a-SiO₂ with a Si-CH₃ coverage of 4.1 nm⁻², reaction BuSH → SBu* + H* (by S-H scission, opening one of the surface's Si-O bonds; BuSH = butanethiol), cell footprint 1.45 nm², gas pressure set to 10 Pa | transition-state theory on ωB97M-V//r2SCAN+rVV10 (remark: r2SCAN+rVV10 missed its lab check on sticking probabilities; may include the release of crowding strain; one patch of a glass that a learned potential made; the slab may have a lower form) | Arrhenius Ea of the reaction from the adsorbed state at 250 °C 1.37 eV | log10(k/s⁻¹) from the adsorbed state at 250 °C -1.5 | log10 of the rate constant of the reverse reaction in s⁻¹ at 250 °C 4.3 | log10 of the one-way (forward) rate per site in s⁻¹ at 250 °C, with no reverse reaction -8.8
tetragonal (P42/nmc) ZrO2 with Ba on 3.12% of the cation sites and compensating vacancies on 1.56% of the O sites, stress-free, one quasi-random Zr31BaO63 cell | DFT-LDA (remark: the same calculation in r2SCAN+rVV10 missed its lab check; the cell is held, and may deform if free; linear only in small fields; functionals disagree widely) | mean static k value at fixed strain 50.3 | lowest eigenvalue of the clamped static dielectric tensor 23.1 | middle principal static relative permittivity at fixed strain 60.2 | ε_max^S (static, largest principal value) 67.6
amorphous In-Zn oxide (In:Zn = 1:5), In atom (bonded to 7 O; to 6 O without the defect; 2.63 Å from the defect) at interstitial H (charge -1; as a hydroxyl; nearest metals Zn at 2.4 Å, Zn at 2.5 Å, Zn at 2.5 Å, Zn at 2.5 Å and Zn at 2.6 Å) | r2SCAN meta-GGA (remark: such values missed their lab check, which had only other elements; a learned potential made the glass; it may ionize in a larger cell; metals trap two of the electrons, and in HSE06 such forms are almost never as stable as charge +1; the sign means little, as η is near 1) | ¹¹⁵In C_Q -119 MHz | quadrupole asymmetry parameter η 0.94
an N dangling bond (backed by two Si) near the interface of Si2N2O on Si(001), 4.7 Å into the amorphous Si2N2O from interface 2, Fermi level at the VBM of Si, against H2 molecules | HSE06 hybrid DFT (remark: one site in one model; not checked against measurements) | formation energy of the charge state 0 defect from the hydrogen-passivated site 2.86 eV | formation energy of the charge state -1 defect from the hydrogen-passivated site 2.53 eV
Pca2₁ Hf₀.₅Zr₀.₅O₂ with 6.25% Fe on cation sites, compensated by vacancies on 1.56% of O sites, zero external stress, one special quasi-random Hf₁₅Zr₁₅Fe₂O₆₃ cell, domain-wall-free switching with interchange of the spacer and polar layers | r2SCAN+rVV10 (remark: not checked against measurements; another path to the same state is lower) | switching barrier Eb 89.7 meV per formula unit
N₂ adsorbed on the Si-terminated TiSi(210) surface (b < c < a) | detailed balance with unit sticking on optB88-vdW//rev-vdW-DF2 (remark: the same calculation in rev-vdW-DF2 missed its lab check on binding energies) | base-10 logarithm of the desorption rate constant in s⁻¹ at 200 °C 8.1 | base-10 logarithm of the desorption rate constant in s⁻¹ at 300 °C 9.2 | base-10 logarithm of the desorption rate constant in s⁻¹ at 400 °C 10.0
Ga vacancy near the interface of Al2O3 on GaN(0001), 3.4 Å into the GaN from interface 1 (Ga-face (0001) GaN against Al₂O₃), site bonded to 4 N | HSE06 hybrid DFT (remark: one site in one model; the defect moves or rebonds away from this site) | total spin moment in charge state +4 1 μ_B | shortest N-N distance across the vacancy in charge state +4 1.31 Å | peak single-atom spin from Hirshfeld population analysis, on N, in the +4 charge state 0.57 μ_B
HZO (HfZrO₄) [Pc], Fe substituting for Hf, polar orthorhombic phase, Hf and Zr in alternate (001) planes, charge -1, spin 5/2, about C1 symmetry, nucleus: Fe with 6 O at 1.97 to 2.23 Å, part of the defect and with the most spin | DD-PBE0 on HSE06 geometries (remark: transition-metal guests' couplings missed their lab check; the orbital term is left out, and may be large) | isotropic ⁵⁷Fe hyperfine coupling constant A_iso -20.2 MHz | ⁵⁷Fe dipolar hyperfine parameter A_dip (A∥ = A_iso + 2A_dip) -0.09 MHz
amorphous SiC:H dielectric whose H atomic fraction is 42% (represented by Si₄₀C₄₄H₆₀), one Kr atom, site of lowest insertion energy in one supercell, nearest atom of the unperturbed glass 2.82 Å from its center, tightest contact Kr–H 2.84 Å | r2SCAN on r2SCAN+rVV10 geometries (remark: not checked against measurements; the glass is a bond-switching model) | insertion energy (from the gas phase, negative when bound) -0.07 eV
decomposition of surface-bound CH₃C(CH₂)(CH₃)N to surface-bound CH₃C(CH₃)N and CH₂ on silicon-terminated Mo₃Si(110) | harmonic transition-state theory on r2SCAN+rVV10//rev-vdW-DF2 (remark: the same calculation in rev-vdW-DF2 missed its lab check on barriers) | log10 of the forward rate constant in s⁻¹ at 200 °C -1.2 | log10 of the forward rate constant in s⁻¹ at 300 °C 1.3 | log10 of the forward rate constant in s⁻¹ at 400 °C 3.1 | log10 of the reverse rate coefficient in s⁻¹ per surface site at 300 °C, for unit coverages of the reacting species 3.7
amorphous Si₃N₄ with 4.3×10¹⁴ cm⁻² NH₂ and 4.3×10¹⁴ cm⁻² NH, reaction Mo(CO)6 → Mo(CO)5* + CO at a full inhibitor layer of 1,2,4-triazole (bound by triazole + NH2* → C2H2N3* + NH3; 3.4 per nm²), slab cell with a surface area of 1.16 nm² | r2SCAN+rVV10 (remark: one patch of a glass that a learned potential made; the slab has a lower form) | qB(reacting N, TS) from Bader charge analysis -1.95 e | qB(reacting Mo, TS) from Bader charge analysis 1.39 e | qB(reacting C, TS) from Bader charge analysis 1.17 e
aqueous Y-O scission with HCl as the etching species (YF₂(H₂O)-OY(OH)₂(H₂O) cluster for Y₂O₃), 3 more waters included explicitly, 1 mol dm⁻³ etchant with its components already associated, metal first takes up the new ligand | ωB97M-V/C-PCM//B3LYP-D4 (remark: this method missed its lab check; in ωB97M-V/SMD it lies below a neighboring minimum, so is no barrier from that side; includes the metal's uptake of water; the metal may hold too few waters; forms with a further bridge, which can be much lower, were left out) | Gibbs free energy of TS2 (Y–O bond cleavage) relative to the separated reactants at 25 °C -173.2 kJ mol⁻¹
fragmentation of a free In(OSiH₃) molecule into In⁺ + SiH₃O⁻ by inelastic electron scattering | ωB97M-V//ωB97X-D3(BJ) (remark: not checked against measurements) | 0 K thermochemical threshold energy 6.98 eV
InGaZnO₄ in a low-density amorphous state at 5.53 g/cm³, O atom (bonded to 1 Ga and 2 Zn at 1.80 to 1.95 Å), melt-quench model no. 5, without defects | r2SCAN with semicore states (remark: such values missed their lab check; a learned potential made the glass) | ¹⁷O QCC (C_Q) 5.11 MHz
wurtzite AlN with Mg on 16.7% of the cation sites and Ta on 8.33% of the cation sites, (0001) film at -1% biaxial strain, one quasi-random Al36Mg8Ta4N48 cell, single domain | r2SCAN meta-GGA (remark: the same calculation in r2SCAN+rVV10 missed its lab check) | piezoelectric strain coefficient d33,f of a clamped thin film, normal to the film plane 4.83 pm/V
monoclinic HfO₂ (P21/c) alloyed with Ti at 6.25% of the metal sites, Hf₃₀Ti₂O₆₄ SQS supercell, one configuration, matched to the polar phase's (111) plane at +2% biaxial strain, own lowest-energy orientation | r2SCAN+rVV10 | crystallographic density 10.227 g/cm3 | effective polar phonon wavenumber 333 cm^-1